Formula  Symmetry  Method  Result
monoclinic Co₅Pd  C2/m  r2SCAN with spin–orbit coupling  magnetic anisotropy constant 0.073 MJ/m³; magnetic anisotropy energy 0.0063 meV per magnetic atom
hexagonal TiCrAs  P6̄2m  r2SCAN with spin–orbit coupling  magnetic anisotropy constant 0.22 MJ/m³; magnetic anisotropy energy 0.062 meV per magnetic atom; magnetic anisotropy field 1.0 T; magnetic hardness parameter 0.97; bound on the energy product 59 kJ/m³
hexagonal V₁₂As₇  P6̄  r2SCAN with spin–orbit coupling  magnetic anisotropy constant 0.081 MJ/m³; magnetic anisotropy energy 0.012 meV per magnetic atom
tetragonal EuHI  P4/nmm  r2SCAN with spin–orbit coupling  magnetic anisotropy constant 1.08 MJ/m³; magnetic anisotropy energy 0.50 meV per magnetic atom; magnetic anisotropy field 2.4 T; magnetic hardness parameter 1.05; bound on the energy product 243 kJ/m³
V5Cr4Ru  P4/mmm  r2SCAN with spin–orbit coupling  magnetic anisotropy constant 0.010 MJ/m³; magnetic anisotropy energy 0.0009 meV per magnetic atom
ScFeCo2C  P4/mmm  r2SCAN with spin–orbit coupling  magnetic anisotropy constant -0.28 MJ/m³; magnetic anisotropy energy -0.033 meV per magnetic atom
tetragonal CaV₂Ir₂  I4/mmm  r2SCAN with spin–orbit coupling  magnetic anisotropy constant 7.69 MJ/m³; magnetic anisotropy energy 2.2 meV per magnetic atom
rhombohedral chromium diselenide  R3m  r2SCAN with spin–orbit coupling  magnetic anisotropy constant -1.44 MJ/m³; magnetic anisotropy energy -0.55 meV per magnetic atom